First-principles data

stannite-type copper cadmium tin selenide, W_Sn, 1 in every 4 substituted by r²SCAN+D3(BJ)-ATM → total magnetic moment per cell 1.926 μB, maximum site-projected spin moment 1.215 μB
Br2Cl2MgRb2 (space group I4/mmm), V_Br^{0}, 35-atom simulation cell by r2SCAN → total magnetic moment per cell 0.999 μB, maximum site-projected spin moment 0.069 μB